Crystal, Space group, Theory, Computed band gap [eV]
WNi3, Pm-3n, HISS, 0.00